GaFe14Mn (space group #65), neutral Fe monovacancy (site 6 of 6), cell size N_atoms = 32 by GGA-PBEsol → electronic density of states near the Fermi level (within about 0.4 eV) 1.061 states/eV per atom, spin polarization P close to the Fermi level 22.84 %, total spin moment per cell 59.57 μB, max. atomic spin moment m_s 2.378 μB
Zn12RuFe3 (space group #38) by GGA-PBEsol (remark: not the ground state) → electronic density of states near the Fermi level (within about 0.4 eV) 0.471 states/eV per atom, spin polarization P close to the Fermi level -34.36 %, max. atomic spin moment m_s 1.898 μB, ΔE_mix vs. I4/mmm RuZn3 and I4/mmm FeZn3 -5.458 meV per atom
HfNi2ZnAl4 (space group I4/mmm) by HSE06 hybrid DFT → electronic density of states near the Fermi level (within about 0.4 eV) 0.291 states/eV per atom
BaSrRhGe (space group R3m), neutral N interstitial, 28-atom cell by HSE06 hybrid DFT → electronic density of states near the Fermi level (within about 0.4 eV) 0.739 states/eV per atom
WNbTa6C8 (space group #71) by GGA-PBEsol → electronic density of states near the Fermi level (within about 0.4 eV) 0.333 states/eV per atom
Zr4C2NO (space group R-3m) by OFR2 → electronic density of states near the Fermi level (within about 0.4 eV) 0.306 states/eV per atom
WHfSi (space group #62), K-for-Hf substitution, substitution level 1/8 by HSE06 hybrid DFT → electronic density of states near the Fermi level (within about 0.4 eV) 0.234 states/eV per atom
In5Rh (space group #51), Tl-for-In substitution (site 2 of 4), substitution level 1/20 by r2SCAN meta-GGA → electronic density of states near the Fermi level (within about 0.4 eV) 0.340 states/eV per atom
FeRhCaAsP (space group #5) by HSE06 hybrid DFT → electronic density of states near the Fermi level (within about 0.4 eV) 0.233 states/eV per atom
Sn4Pt3RhCa2 (space group #115) by rev-vdW-DF2 → electronic density of states near the Fermi level (within about 0.4 eV) 0.470 states/eV per atom
WTiZr3Si3 (space group #188) by DFT-LDA → electronic density of states near the Fermi level (within about 0.4 eV) 0.623 states/eV per atom
trigonal barium silicide, Na-for-Ba substitution, 16.7% Na-doped by r2SCAN meta-GGA → electronic density of states near the Fermi level (within about 0.4 eV) 0.269 states/eV per atom
AlCoPu (space group #189), In-for-Al substitution, 16.7% In-doped by PBEsol+SOC (remark: doubtful) → electronic density of states near the Fermi level (within about 0.4 eV) 1.931 states/eV per atom, total spin moment per cell 24.11 μB, max. atomic spin moment m_s 4.329 μB, maximum on-site orbital magnetic moment (absolute value) 2.437 μB
Zr5Cu2Al (space group C2/m), Si substituting for Al, 1 in 4 by HSE06 hybrid DFT → electronic density of states near the Fermi level (within about 0.4 eV) 0.634 states/eV per atom
BiLa2O2 (space group #139), Sc-for-Bi substitution, substitution level 1/5 by HSE06 hybrid DFT → electronic density of states near the Fermi level (within about 0.4 eV) 0.147 states/eV per atom
TaZr4N4 (space group #87), neutral Ta monovacancy, cell size N_atoms = 36 by r2SCAN meta-GGA → electronic density of states near the Fermi level (within about 0.4 eV) 0.304 states/eV per atom
niobium gallium carbide MAX phase, Br-for-C substitution, substitution level 1/8 by r2SCAN meta-GGA → electronic density of states near the Fermi level (within about 0.4 eV) 0.443 states/eV per atom
GaIn3Te4 (space group #47) by GGA-PBEsol → electronic density of states near the Fermi level (within about 0.4 eV) 0.402 states/eV per atom
Hf2IrAl3 (space group R-3m), neutral Hf vacancy, 24-atom cell by rSCAN → electronic density of states near the Fermi level (within about 0.4 eV) 0.598 states/eV per atom
Ti3Ga2O (space group P4132), Hg substituting for Ga, 1 in 8 by rev-vdW-DF2 → electronic density of states near the Fermi level (within about 0.4 eV) 0.574 states/eV per atom
Sc6C2PSe3 (space group P-1), neutral Sc interstitial, 36-atom cell by HSE06 hybrid DFT → electronic density of states near the Fermi level (within about 0.4 eV) 0.292 states/eV per atom
Cr2NiTe4 (space group #141) by v2-sregTM → electronic density of states near the Fermi level (within about 0.4 eV) 0.592 states/eV per atom, spin polarization P close to the Fermi level 24.91 %, max. atomic spin moment m_s 2.900 μB
BiZnPd6 (space group #123), Sb-for-Bi substitution, substitution level 1/4 by r2SCAN+SOC → electronic density of states near the Fermi level (within about 0.4 eV) 0.653 states/eV per atom
TaCs2Br6 (space group #225), neutral Cs monovacancy, cell size N_atoms = 36 by GGA-PBEsol → electronic density of states near the Fermi level (within about 0.4 eV) 0.750 states/eV per atom
Fe2MnScC (space group #123), B-for-C substitution, substitution level 1/8 by GGA-PBEsol → electronic density of states near the Fermi level (within about 0.4 eV) 0.997 states/eV per atom, total spin moment per cell 0.000 μB, max. atomic spin moment m_s 1.534 μB
SnPt7 (space group #225), Sb-for-Sn substitution, substitution level 1/4 by HSE06 hybrid DFT → electronic density of states near the Fermi level (within about 0.4 eV) 0.741 states/eV per atom
W3Mo3RuIr (space group R3), neutral Ir vacancy, 32-atom cell by HISS → electronic density of states near the Fermi level (within about 0.4 eV) 0.697 states/eV per atom
Ta5As2P3 (space group #187) by HSE12 → electronic density of states near the Fermi level (within about 0.4 eV) 0.100 states/eV per atom
Sc5ZrRu6 (space group Immm) by GGA-PBEsol → electronic density of states near the Fermi level (within about 0.4 eV) 0.811 states/eV per atom, VRH shear modulus G 66.28 GPa, Young's modulus (Voigt–Reuss–Hill average) 175.2 GPa, polycrystalline Poisson's ratio ν (Hill average) 0.322, polycrystalline longitudinal elastic wave velocity v_l 5.627 km/s, polycrystalline shear wave velocity 2.885 km/s
Al7Ni5Ca (space group #44), neutral Al-on-Ni antisite defect (next to 6 Al and 4 Ni), cell size N_atoms = 26 by MS0 → electronic density of states near the Fermi level (within about 0.4 eV) 0.368 states/eV per atom
Pt5Fe (space group #12) by r2SCAN meta-GGA → electronic density of states near the Fermi level (within about 0.4 eV) 0.841 states/eV per atom, spin polarization P close to the Fermi level -18.01 %, max. atomic spin moment m_s 3.442 μB
Cu2Ag (space group #12), neutral Cu monovacancy (site 3 of 3), cell size N_atoms = 36 by r2SCAN meta-GGA → electronic density of states near the Fermi level (within about 0.4 eV) 0.296 states/eV per atom